* hydroxylated m-ZrO$_{2}$($\bar{1}$11) surface (4.5 bridging OH/nm²), reaction O-H* + MoCl5 → O-MoCl4* + HCl at a full inhibitor layer of butanal (bound by butanal + H* → C4H9O*; 3.0 per nm²), less one molecule per cell,, 1.33 nm² surface unit cell: r2SCAN+rVV10 interatomic distance between the reacting hydrogen and chlorine atoms at the transition state 1.58 angstrom, interatomic distance between the reacting molybdenum and oxygen atoms at the transition state 1.84 angstrom, interatomic distance between the reacting oxygen and hydrogen atoms at the transition state 1.23 angstrom, interatomic distance between the reacting molybdenum and chlorine atoms at the transition state 3.07 angstrom
* a-HfO$_{2}$ with an OH site density of 6.7 sites/nm², reaction O-H* + ZrCl4 → O-ZrCl3* + HCl at a full inhibitor layer of (dimethylamino)trimethylsilane (bound by SiMe3(NMe2) + H* → SiC3H9* + C2H7N; 2.5 per nm²), 1.19 nm² surface unit cell: r2SCAN+rVV10 (remark: one patch of a glass that a learned potential made) interatomic distance between the reacting hydrogen and chlorine atoms at the transition state 1.37 angstrom, interatomic distance between the reacting zirconium and oxygen atoms at the transition state 2.11 angstrom, interatomic distance between the reacting oxygen and hydrogen atoms at the transition state 1.57 angstrom, interatomic distance between the reacting zirconium and chlorine atoms at the transition state 2.92 angstrom
* model of the native oxide film on cobalt, wurtzite CoO(0001) with bridging OH at a surface density of 5.7 nm⁻², reaction O-H* + MoO2Cl2 → O-MoO2Cl* + HCl at a full inhibitor layer of 3-hexyne (bound by hexyne + H* → C6H11*; 2.8 per nm²), 1.40 nm² surface unit cell: r2SCAN+rVV10 (remark: an unconfirmed saddle) interatomic distance between the reacting hydrogen and chlorine atoms at the transition state 2.73 angstrom, interatomic distance between the reacting molybdenum and oxygen atoms at the transition state 2.58 angstrom, interatomic distance between the reacting oxygen and hydrogen atoms at the transition state 0.97 angstrom, interatomic distance between the reacting molybdenum and chlorine atoms at the transition state 2.39 angstrom
* a-SiO$_{2}$ with an OH site density of 4.1 sites/nm², reaction O-H* + MoCl5 → O-MoCl4* + HCl at a full inhibitor layer of (dimethylamino)dimethyl(octyl)silane (bound by SiMe2(nOct)(NMe2) + H* → SiC10H23* + C2H7N; 2.8 per nm²), 1.45 nm² surface unit cell: r2SCAN+rVV10 (remark: an unconfirmed saddle; one patch of a glass that a learned potential made; the slab has a lower form) interatomic distance between the reacting hydrogen and chlorine atoms at the transition state 1.46 angstrom, interatomic distance between the reacting molybdenum and oxygen atoms at the transition state 2.09 angstrom, interatomic distance between the reacting oxygen and hydrogen atoms at the transition state 1.24 angstrom, interatomic distance between the reacting molybdenum and chlorine atoms at the transition state 3.05 angstrom
* W native oxide, modeled as a-WO$_{3}$ with 4.1 OH/nm², reaction O-H* + HfCl4 → O-HfCl3* + HCl at a full inhibitor layer of butylphosphonic acid (bound by BuPO3H2 + OH* → PC4H10O3* + H2O; 1.4 per nm²), 1.46 nm² surface unit cell: r2SCAN+rVV10 (remark: one patch of a glass that a learned potential made) interatomic distance between the reacting hydrogen and chlorine atoms at the transition state 1.46 angstrom, interatomic distance between the reacting hafnium and oxygen atoms at the transition state 2.02 angstrom, interatomic distance between the reacting oxygen and hydrogen atoms at the transition state 1.32 angstrom, interatomic distance between the reacting hafnium and chlorine atoms at the transition state 2.81 angstrom